Simulation summary

Sc2S [P4/nmm], +1.5% biaxial strain in the (100) plane; r2SCAN+D3(BJ); density of states within about 0.2 eV of the Fermi energy: 0.705 states/eV per atom; ΔE vs. the undeformed cell: 3.713 meV/atom; average in-plane normal stress (+ tensile, − compressive): 1.935 GPa
ScInSe2 [P63/mmc]; HSE06; E_f: -1.35 eV per atom
In2Al2P3As [R3m], +1.5% biaxial strain in the (0001) plane; r²SCAN (remark: without LO-TO splitting); highest optical phonon frequency at Γ: 436 1/cm
Sn5Ge2Si3 [R3m]; PET-OMAD-S (machine-learned potential); B_0: 51 GPa